Computed values

Within LDA, wurtzite GaN with 33.3% Sc on the cation sublattice (zero stress, single Ga32Sc16N48 SQS, homogeneous polarization switching via the nonpolar h-BN-like phase) is found to have a spontaneous polarization (half the charge switched along c) of 118.7 μC/cm².